First-principles data

DFT-HSE06 run on tetragonal Ga2ZnSiP4 (I-42m, no. 121) finished: cell volume per atom = 20 Å^3/atom
DFT-r2SCAN run on tetragonal TaCu2AgS4 (P-42m, no. 111) finished: cell volume per atom = 23 Å^3/atom
DFT-r2SCAN run on trigonal In4Ti9C6 (P3m1, no. 156) finished: cell volume per atom = 14 Å^3/atom
DFT-r2SCAN run on trigonal Ni3Si8 (P-3m1, no. 164) finished: cell volume per atom = 15 Å^3/atom
DFT-r2SCAN run on tetragonal HfMgSc2As4 (I4/mmm, no. 139) finished: cell volume per atom = 20 Å^3/atom
DFT-r2SCAN run on GaAl5O9 (Cc) finished: cell volume per atom = 9 Å^3/atom
r2SCAN+rVV10 run on rhombohedral SnMgF6 (R-3, no. 148) finished: cell volume per atom = 13 Å^3/atom
DFT-r2SCAN run on NiCoN (P4/mmm) finished: cell volume per atom = 9 Å^3/atom
DFT-r2SCAN run on hexagonal Ta4CN3 (P6_3/mmc, no. 194) finished: cell volume per atom = 11 Å^3/atom
HSEsol run on Ca7BeZn16Sb16 (P3m1) finished: cell volume per atom = 25 Å^3/atom
r2SCAN+rVV10 run on NaGeO(OH)3 (R-3) finished: cell volume per atom = 10 Å^3/atom
r2SCAN+rVV10 run on KNaSbAsF10 (P-1) finished: cell volume per atom = 15 Å^3/atom
DFT-r2SCAN run on RbNaCaLu4O8 (P21/m) finished: cell volume per atom = 16 Å^3/atom
DFT-r2SCAN run on monoclinic Cu3O4 (C2/m, no. 12) finished: cell volume per atom = 10 Å^3/atom
r2SCAN+rVV10 run on orthorhombic NdAsSe (Pnma, no. 62) finished: cell volume per atom = 24 Å^3/atom
DFT-r2SCAN run on orthorhombic RuNdO3 (Pnma, no. 62) finished: cell volume per atom = 12 Å^3/atom